Calculated properties

| Compound | Space group | Method | Density of states within about 0.4 eV of the Fermi level [states/eV per atom] |
|---|---|---|---|
| GaMgPd2 | P4/mmm, no. 123 | mBEEF | 0.391 |